Calculated properties

Calculations on spinel CdSe4Y2 with r²SCAN yield a magnetic moment per atom of 0.00 μ_B/atom.